Compound, Space group, System, Theory, Mean atomic volume [A^3/atom]
Ca4La3Mg5Ag6Au5Te7, "P4mm, #99", -, DFT-PBEsol, 24.2
CdIn2SnN4, Pmn21, -, r²SCAN+rVV10, 15.5
Rb20Ge5O4, "I222, #23", -, DFT-PBEsol, 56.6
Sc3Al8Ge, Cmmm, no spin, DFT-r2SCAN, 17.1